When near-interface O interstitial in the o-Hf0.5Zr0.5O2(100)/a-SiO2 stack (distance to interface 2 = 1.0 Å, in a-SiO2, CN(O) = 1 at q = +2, CN(Hf) = 1 and CN(Si) = 1 at q = -2) is calculated with HSE06 hybrid DFT (remark: one site in one model; the defect moves or rebonds away from this site; its depth differs with its charge), the net spin moment of the cell at charge +2 is 2 μ_B, the shortest bond length of the O atom, to O, charge state +2 is 1.189 angstrom, the intrinsic atomic orbital charge, O atom, q = +2 is -0.03 e and the largest Hirshfeld atomic magnetic moment, on O, in charge state +2 is 1.02 μ_B.
We ran HSE06 hybrid DFT on a B_Si substitution at a Si dangling bond backed by two C and one N, near the interface of nitridated SiO2 on 4H-SiC(11-20) (depth 0.7 Å in 4H-SiC, interface 2) (remark: one site in one model) and found that its net spin moment of the cell at charge -2 is 0.00 μ_B, its nearest-neighbour distance of the B atom (B–N), q = -2 is 1.604 angstrom and its intrinsic atomic orbital charge, B atom, q = -2 is -0.15 e.
When an O vacancy with 2 N in place of 2 O beside it near the interface of amorphous HfO2 on amorphous In2O3 (at a depth of 2.0 Å in amorphous HfO2 from interface 1) is calculated with HSE06 hybrid DFT (remark: one site in one model; the defect moves or rebonds away from this site), the net spin moment of the cell at charge +6 is 0.00 μ_B.
We ran HSE06 hybrid DFT on Nb substitutional at the In site of freestanding single-layer InSe (remark: such sites, shapes and spins missed their lab check) and found that its μ_spin, net, at charge +2 is 0.0 μ_B, its distance from Nb to the nearest Se atom, charge state q = +2 is 2.37 angstrom, its Bader charge on Nb (q = +2) is 1.47 e, its μ_spin, net, at charge +1 is 1 μ_B, its distance from Nb to the nearest Se atom, charge state q = +1 is 2.41 angstrom and its Bader charge on Nb (q = +1) is 1.40 e.
We ran HSE06 hybrid DFT on a Si vacancy near the interface of SiO2 on relaxed Si0.25Ge0.75(001) (1.0 Å into the Si0.25Ge0.75 from interface 1, at a site bonded to 1 Ge + 1 O + 2 Si) (remark: one site in one model; the defect moves or rebonds away from this site; its rebonding leaves an atom further out short of a bond) and found that its net spin moment of the cell at charge -3 is 1 μ_B, its shortest distance between neighboring atoms across the vacancy, O-Ge, charge state -3 is 1.87 angstrom and its largest Hirshfeld atomic magnetic moment, on Ge, in charge state -3 is 0.23 μ_B.
We ran HSE06 hybrid DFT on an O vacancy near the interface of HfO2/SiO2 on Si(001) (model 2) (within amorphous SiO2, 0.6 Å from interface 3 (second SiO2/HfO2 boundary), site bound to 1 Hf + 1 Si) (remark: one site in one model) and found that its net spin moment of the cell at charge +2 is 0.00 μ_B and its shortest distance between neighboring atoms across the vacancy, Si-Hf, charge state +2 is 4.26 angstrom.
When an O vacancy with 2 N in place of 2 O beside it near the interface of amorphous HfO2 on amorphous Al2O3 (at a depth of 0.1 Å in amorphous Al2O3 from interface 1) is calculated with HSE06 hybrid DFT (remark: one site in one model), the net spin moment of the cell at charge +3 is 1 μ_B and the largest Hirshfeld atomic magnetic moment, on N, in charge state +3 is 0.63 μ_B.
When one S atom on free-standing graphene with a divacancy whose 4 rim atoms are replaced by N (where it lands) is calculated with r2SCAN+rVV10 (remark: the spin state depends on the k-mesh), the total magnetic moment μ_tot (spin contribution) is 0.83 μ_B.